DFT results

## monoclinic HgZn2Se3 (Cc, monoclinic)
DFT (r2SCAN) results
calculated Kane energy of the transition across the least direct gap: 6.97 eV

## tetragonal Sc4GeS3 (I4/mmm, tetragonal)
DFT (r2SCAN) results
ratio of the second-greatest to the greatest of the three principal plasma energies: 1
share of sunlight that a flat surface absorbs: 54 %
transmittance of daylight through a film 10 nm thick: 44 %
plasmonic quality −ε1/ε2 at 633 nm: 0.00
reflectance at 633 nm: 32 %
contrast of the reflectance between polarisations at 633 nm: 0 points

## monoclinic CuGeO3 (P21/c, monoclinic)
HSE06, on the structure from r2SCAN+U, of the electrons alone, at long wavelengths results
birefringence: 0.104
refractive index: 2.026

## Co4NiCd5 (P4/mmm), gap: HSE06, wavelength: 365, period: 100, width: 30, height: 150
r2SCAN, with independent particles results
film's refractive index n at 365 nm: 2.34
film's extinction coefficient k at 365 nm: 2.67

## Co5Si3 (P63/mcm)
DFT (r2SCAN) results
energy of formation: -0.3 eV/atom

## triclinic Mg2Zr5O12 (P-1, triclinic)
r2SCAN+rVV10 results
energy of formation: -3.6 eV/atom

## hexagonal PbTaSe2 (P-6m2, hexagonal)
DFT (r2SCAN) results
ratio of the second-greatest to the greatest of the three principal plasma energies: 1
share of sunlight that a flat surface absorbs: 54 %
transmittance of daylight through a film 200 nm thick: 0.00 %
plasmonic quality −ε1/ε2 at 555 nm: 0.00
reflectance at 555 nm: 36 %
contrast of the reflectance between polarisations at 555 nm: 11 points

## cubic LiPd2Sb (Fm-3m, cubic)
r2SCAN+rVV10 results
ratio of the second-greatest to the greatest of the three principal plasma energies: 1
share of sunlight that a flat surface absorbs: 32 %
transmittance of daylight through a film 10 nm thick: 69 %
plasmonic quality −ε1/ε2 at 633 nm: 1.47
reflectance at 633 nm: 65 %
contrast of the reflectance between polarisations at 633 nm: 0 points

## hexagonal Nb3AlC2 (P63/mmc, hexagonal)
DFT (r2SCAN) results
width of the hyperbolic range of photon energy: 0.00 eV
chroma C*: 6
lightness L*: 80
redness a*: 1
yellowness b*: 5
least plasma energy over polarisations: 1.94 eV

## rhombohedral ZnGeF6 (R-3, rhombohedral)
DFT (r2SCAN) results
density: 4.44 g/cm³
energy above competing phases: -99 meV/atom
cohesive energy: 3.98 eV/atom

## monoclinic NdRh3H6 (Cm, monoclinic)
DFT (r2SCAN) results
remark: 4f levels left out
calculated band gap: 0.0 eV

## monoclinic BaGdCl5 (C2/c, monoclinic)
hybrid DFT (HSE06) results
calculated band gap: 5.2 eV

## LiInGeO4 (Pnma)
HSE06 with spin-orbit coupling results
density-of-states mass of the n side's electrons: 0.36 mₑ
calculated excess of its least direct gap over that gap: 0.00 eV

## PrCr2Si2C (P4/mmm)
DFT (r2SCAN) results
ratio of the second-greatest to the greatest of the three principal plasma energies: 1
share of sunlight that a flat surface absorbs: 48 %
transmittance of daylight through a film 200 nm thick: 0.00 %
plasmonic quality −ε1/ε2 at 555 nm: 0.00
reflectance at 555 nm: 48 %
contrast of the reflectance between polarisations at 555 nm: 1 points

## Ca2Zr7O16 (R-3)
hybrid DFT (HSE06) results
calculated least direct gap: 5.62 eV
calculated band gap with spin-orbit coupling: 5.49 eV

## Sr2PdGa3 (P6/mmm)
DFT (r2SCAN) results
calculated band gap: 0.0 eV